First-principles data

L12 TiPd3 (Pm-3m), Si substituting for Pd, 1 in 24 / r2SCAN+rVV10 / substitution energy 1.61 eV
Nb$_2$O$_6$Ta(001) (P4$_2$/mnm), film thickness 13.1 Å / PBEsol / DOS near E$_F$ (about ±0.2 eV) 0.448 states/eV per atom
CdSe$_6$Sn$_5$ (C2/m) / optB88-vdW (remark: doubtful: it includes the strain energy of another functional's geometry) / E$_f$ -0.48 eV atom⁻¹
Co$_2$Nb$_2$Rh (P4/mbm) / PBEsol (remark: without LO-TO splitting) / highest optical phonon frequency at Γ 325 cm^-1
NV$_8$(100) (P4$_2$/mnm), film thickness 4.3 Å / r2SCAN / DOS near E$_F$ (about ±0.2 eV) 1.504 states/eV per atom
CrN$_6$NbW$_4$ (P$\bar{6}$m2), neutral antisite Cr on the W sublattice (site 2 of 2), vs. pure elements, 48 atoms/cell / SevenNet-0 (machine-learned potential) (remark: not the ground state) / formation energy -0.51 eV
AuCu$_2$Sn$_3$ (P$\bar{3}$m1), neutral Au self-interstitial, 36 atoms per supercell / optB88-vdW / DOS near E$_F$ (about ±0.4 eV) 0.317 states/eV per atom
AsIn$_4$PSb$_2$(11$\bar{2}$0) (P3m1), film thickness 11.0 Å / HISS+SOC / calculated direct band gap 1.324 eV